With HISS, we obtain for an O vacancy near the interface of SiO2 on Si-strained Si0.75Ge0.25(001) (5.7 Å into the amorphous SiO2 from interface 1, total charge 0, reaction: Si-Si + NH3 → Si-NH2 + H-Si) (remark: one path at one site in one model; an end point may not be fully relaxed; may include a change elsewhere in the stack; not checked against measurements) an E_a,rev of 2.44 eV. With HISS, we obtain for a near-interface Si dangling bond with two O and one Si back-bonds at SiO2 on Si(001) (model 2) (0.9 Å into the amorphous SiO2 from interface 1, total charge 0, reaction: Si-H → bare Si + H in a nearby bond) (remark: one path at one site in one model; the climb out of an intermediate well exceeds this barrier; more than one step, with one saddle converged; the same calculation in HSE06 missed its lab check) an E_a,rev of 0.46 eV.